First-principles data

Mn2MgNaO4 (space group P-1) / r2SCAN+U shifted to the HSE06 gap / direct-transition absorption onset at α = 1 × 10⁴ cm⁻¹ 3.22 eV / calculated E_onset − Eg 0.41 eV / direct-transition absorption onset at α = 10 × 10⁴ cm⁻¹ 4.96 eV / α at 589 nm (direct transitions only) 0.00 per μm / theoretical maximum power conversion efficiency of a 0.5 μm thick solar cell from direct absorption 2.2 %
Ga2PdV (space group P4/mmm) / r2SCAN / PDOS(EF) of vanadium 3d orbitals per eV per atom of V 0.63 / PDOS(EF) of palladium 4d orbitals per eV per atom of Pd 0.24 / PDOS(EF) of gallium 4s orbitals per eV per atom of Ga 0.023 / PDOS(EF) of gallium 4p orbitals per eV per atom of Ga 0.22
AlGaAuNb (space group Pmmm) / r2SCAN / Bader volume averaged over Nb sites 16.2 Å³ / Bader volume averaged over Au sites 23.1 Å³ / Bader volume averaged over Ga sites 15.2 Å³ / Bader volume averaged over Al sites 10.0 Å³
AlGaPd (space group F-43m) / r2SCAN / ε2 at 3 eV excluding the intraband (Drude) term 7.0 / ε2 at 5 eV excluding the intraband (Drude) term 4.4
AgCu2Cl6 (space group P-1) / r2SCAN+U+rVV10 / TC 58 K / mean-field ordering temperature 92 K / Curie-Weiss temperature θCW 92 K / spin wave (SW) bandwidth WSW 100 meV / magnon stiffness 91 meV Å² / exchange stiffness A 0.55 pJ/m
Rb2CeMnO4 (space group P2/m) / r2SCAN+U / electron density-of-states effective mass 17 m0 / NC (300 K) 1.7e+21 per cm³ / energy separation to the next conduction band of the same spin 0.00 eV / valence-band hole effective mass 4.3 m0 / density-of-states mass md* for holes 7.1 m0 / NV (300 K) 4.8e+20 per cm³
chalcopyrite cadmium germanium phosphide / r2SCAN / electric field gradient (EFG) Vzz at cadmium nuclei 5.18 ×10²¹ V/m² / EFG asymmetry parameter η at the Cd site 0.00 / electric field gradient (EFG) Vzz at germanium nuclei 0.093 ×10²¹ V/m² / EFG asymmetry parameter η at the Ge site 0.00 / absolute value of eQV_zz/h at the germanium nucleus 0.439 MHz / highest NQR transition frequency for Ge 0.073 MHz
La4PNSe2 (space group P2/m) / r2SCAN+rVV10 / minimum La–N interatomic distance 2.72 angstrom / minimum La–P interatomic distance 2.89 angstrom / minimum La–Se interatomic distance 3.01 angstrom
ScB12H12 (space group C2/c) / r2SCAN / minimum B–H interatomic distance 1.18 angstrom / minimum Sc–H interatomic distance 2.14 angstrom
WNb3S6 (space group P6322) / r2SCAN / Bader volume averaged over Nb sites 13.3 Å³ / Bader volume averaged over W sites 14.1 Å³ / Bader volume averaged over S sites 20.6 Å³
PuK2Cl5 (space group Pnma) / r2SCAN+U / on-site magnetic moment m_Pu 4.73 Bohr magnetons
potassium bicarbonate (space group P21/c) / r2SCAN+rVV10 / mean net atomic charge of K from Bader analysis 0.88 e / mean net atomic charge of H from Bader analysis 0.65 e / mean net atomic charge of C from Bader analysis 2.35 e / mean net atomic charge of O from Bader analysis -1.30 e